Calculated properties

Formula  Space group  System  Functional  Remark  Shortest Pb–P separation, defect charge 0 [Å]  Δr(Pb) from the lattice site, q = 0 [Å]
ordered In0.25Al0.75P  #215  Pb atom occupying an In lattice site, an ordered alloy  r²SCAN  this charge state isn't settled  2.67  0.01